First-principles data

LiTa$_{12}$O$_{12}$ (Im$\bar{3}$m, no. 229) | r2SCAN | G: 172 GPa | Young's modulus: 428 GPa
SrCaMnGeO$_6$ (Pc, no. 7) | HSE06 | computed E$_{gap}$: 1.94 eV
MnZrGeN$_3$ (C2, no. 5) | r2SCAN | maximum on-site magnetic moment: 3.75 Bohr magnetons | magnetization: 0.00 T | magnitude of the spin polarisation P at the Fermi energy: 16 % | energy by which FM order is favored over the best competing order: -280 meV per magnetic atom
Cs2MgAu4 (Pnma), (011) surface | r2SCAN | γ$_{surf}$: 0.30 J/m^2